compound & case & method & remark & result \\
\hline
the aqueous cleavage of the Si-Si bond of Si(GeH3)(SiH3)(OH)-SiH3 (a cluster model of SiGe) by F⁻ & 3 further explicit waters, etchant at 1 mol/L, associative path & PBE0-D3(BJ)/SMD//B3LYP-D4 & this method missed its lab check & free energy of the pre-reaction complex with respect to the isolated reactants at 25 °C 15.7 kJ mol⁻¹; Gibbs energy of activation Δ‡G for TS1 measured from the isolated reactants (formation of the Si-F bond, 25 °C) 53.5 kJ mol⁻¹; relative Gibbs energy of intermediate 1 (adduct, 25 °C, separated reactants = 0) 30.2 kJ mol⁻¹; ΔG(separated reactants → TS2) for Si–Si bond cleavage at 25 °C 73.5 kJ mol⁻¹; second-intermediate free energy referenced to the free reactants (bond broken, entering group bonded to the centre, 25 °C) 60.8 kJ mol⁻¹; ΔG of the product complex vs. separated reactants (25 °C) -38.0 kJ mol⁻¹ \\
reaction Si(SiH$_{3}$)F$_{2}$-SiH$_{3}$ + HF (Si-Si cleavage, aqueous, Si cluster model) & plus 3 explicit H2O, etchant conc. 1 M, proceeding associatively & PBE0-D3(BJ)/SMD//B3LYP-D4 & this method missed its lab check & free energy of the pre-reaction complex with respect to the isolated reactants at 25 °C 29.6 kJ mol⁻¹; G$_{rel}$ of the Si–F bond-forming, H-transfer transition state TS1 (25 °C, zero at separated reactants) 27.0 kJ mol⁻¹; free energy of the adduct intermediate relative to the isolated reactants at 25 °C 21.3 kJ mol⁻¹; Gibbs free energy of TS2 (Si–Si cleavage with 2 H transfers) relative to the separated reactants at 25 °C 78.1 kJ mol⁻¹; ΔG of the product complex vs. separated reactants (25 °C) -74.5 kJ mol⁻¹ \\
aqueous Si-Si bond oxidation reaction SiH$_{2}$F-SiH$_{3}$ + H$_{2}$O$_{2}$ (cluster model of silicon) & 1 M etchant, +3 explicit H2O, multi-step oxidation & LC-ωPBE-D3(BJ)/SMD//B3LYP-D4 & this method missed its lab check & free energy of the pre-reaction complex with respect to the isolated reactants at 25 °C 24.9 kJ mol⁻¹; first transition-state Gibbs energy referenced to infinitely separated reactants (silicon–oxygen bond formation and 2 hydrogen transfers, 25 °C) 47.7 kJ mol⁻¹; free energy of the adduct intermediate relative to the isolated reactants at 25 °C 38.6 kJ mol⁻¹; Gibbs energy of the second transition state relative to the separated reactants (2 Si-O bonds form, Si-Si breaks, O-O breaks and 2 H transfers, 25 °C) 111.6 kJ/mol; ΔG of the product complex vs. separated reactants (25 °C) -498.2 kJ mol⁻¹ \\
H$_{3}$PO$_{4}$-mediated Si–N bond cleavage in the Si(NHSiH$_{3}$)F$_{2}$-NHSiH$_{3}$ cluster model of SiN_x in water & plus 3 explicit H2O, etchant conc. 1 M, proceeding associatively & ωB97M-V/SMD//B3LYP-D4 & this method missed its lab check & free energy of the pre-reaction complex with respect to the isolated reactants at 25 °C 29.0 kJ mol⁻¹; Gibbs energy of activation Δ‡G for TS1 measured from the isolated reactants (formation of the Si-O bond, 25 °C) 33.3 kJ mol⁻¹; relative Gibbs energy of intermediate 1 (adduct, 25 °C, separated reactants = 0) 31.6 kJ mol⁻¹; free energy at 25 °C of the second activated complex (2 hydrogen transfers) relative to the sum of the individual reactant free energies 35.4 kJ mol⁻¹; ΔG of the second intermediate vs. separated reactants (adduct, 25 °C) -2.7 kJ mol⁻¹; G$_{rel}$ of the 3rd TS (Si-N bond-breaking step, T = 25 °C, zero at isolated reactants) 12.2 kJ mol⁻¹ \\
wet-etch step in which aqueous HF$_{2}$⁻ breaks the Si-O bond of the SiO$_{2}$ cluster model Si(OH)$_{3}$-OSi(OH)$_{3}$ & 1 further explicit water, etchant at 1 mol/L, associative path & r2SCAN-D4/SMD//B3LYP-D4 & this method missed its lab check; with so few waters the separated reactants lie too high, so the etchant seems too reactive & free energy of the pre-reaction complex with respect to the isolated reactants at 25 °C -19.4 kJ mol⁻¹; Gibbs energy of activation Δ‡G for TS1 measured from the isolated reactants (formation of the Si-F bond, 25 °C) 23.2 kJ mol⁻¹; free energy of the adduct intermediate relative to the isolated reactants at 25 °C 5.2 kJ mol⁻¹; relative Gibbs energy of TS2 (Si-O cleavage and H transfer, 25 °C, separated reactants = 0) 18.1 kJ mol⁻¹; ΔG of the product complex vs. separated reactants (25 °C) -15.1 kJ mol⁻¹ \\
the aqueous cleavage of the Si-Si bond of Si(SiH3)(OH)2-SiH3 (a cluster model of silicon) by HF2⁻ & 3 further explicit waters, etchant at 1 mol/L, associative path & DLPNO-CCSD(T)/CBS//B3LYP-D4 plus ωB97M-V/SMD solvation & this method missed its lab check & free energy of the pre-reaction complex with respect to the isolated reactants at 25 °C 16.4 kJ mol⁻¹; first transition-state Gibbs energy referenced to infinitely separated reactants (silicon–fluorine bond formation and 2 hydrogen transfers, 25 °C) 56.2 kJ mol⁻¹; relative Gibbs energy of intermediate 1 (adduct, 25 °C, separated reactants = 0) 35.9 kJ mol⁻¹; ΔG(separated reactants → TS2) for Si–Si bond cleavage at 25 °C 56.9 kJ mol⁻¹; second-intermediate free energy referenced to the free reactants (bond broken, entering group bonded to the centre, 25 °C) 45.0 kJ mol⁻¹; ΔG of the product complex vs. separated reactants (25 °C) -105.9 kJ mol⁻¹ \\
Si–O bond cleavage in Si(OH)$_{3}$-OHf(OH)$_{3}$ (hafnium silicate cluster model) by HF with H$_{3}$O⁺ in aqueous solution & extra explicit H2O: 3, etchant: 1 mol/L, preassociated, mechanism: associative & ωB97M-V/C-PCM//B3LYP-D4 & this method missed its lab check; includes the metal's uptake of water; the metal may hold too few waters; forms with a further bridge, which can be much lower, were left out & free energy of the pre-reaction complex with respect to the isolated reactants at 25 °C -104.8 kJ mol⁻¹; relative Gibbs energy of intermediate 1 (adduct, 25 °C, separated reactants = 0) -82.4 kJ mol⁻¹; free energy at 25 °C of the second activated complex (2 hydrogen transfers) relative to the sum of the individual reactant free energies -51.3 kJ mol⁻¹; ΔG of the second intermediate vs. separated reactants (adduct, 25 °C) -98.8 kJ mol⁻¹; G$_{rel}$ of the 3rd TS (Si-O bond-breaking step, T = 25 °C, zero at isolated reactants) -70.2 kJ mol⁻¹; ΔG of the product complex vs. separated reactants (25 °C) -99.8 kJ mol⁻¹ \\
Si(NH$_{2}$)$_{3}$-N(SiH$_{3}$)$_{2}$ + H$_{3}$O⁺ acid hydrolysis reaction in water (Si–N cleavage, silicon nitride cluster model) & plus 3 explicit H2O, etchant conc. 1 M, proceeding associatively & DLPNO-CCSD(T)/CBS//B3LYP-D4 plus ωB97M-V/SMD solvation & this method missed its lab check & free energy of the pre-reaction complex with respect to the isolated reactants at 25 °C -18.2 kJ mol⁻¹; Gibbs energy of activation Δ‡G for TS1 measured from the isolated reactants (formation of the Si-O bond, 25 °C) 0.5 kJ mol⁻¹; relative Gibbs energy of intermediate 1 (adduct, 25 °C, separated reactants = 0) -16.8 kJ mol⁻¹; free energy at 25 °C of the second activated complex (3 hydrogen transfers) relative to the sum of the individual reactant free energies 14.3 kJ mol⁻¹; ΔG of the second intermediate vs. separated reactants (adduct, 25 °C) -75.1 kJ mol⁻¹; ΔG‡(TS3) relative to separated reactants (Si–O formation + 2 H transfers, 25 °C) 1.3 kJ mol⁻¹ \\